| compound | symmetry | method | result |
|---|---|---|---|
| CaCdSi | P4/nmm | LDA | atomic volume 21 Å³/atom |
| Ga2In2TeS3Se2 | #1 | rev-vdW-DF2 | m_h* (harmonic average over directions) 1.223 m₀ |